Simulation summary

We ran r²SCAN+rVV10 on C18H32Cl2N12O4Zn (space group P-1, #2) and found that its hole mass 6° off the a-axis is 8.9 m_e, its effective mass of holes at 11° to the ac-plane normal is 17 m_e and its mh at 8° to the (001) plane normal is 26 m_e.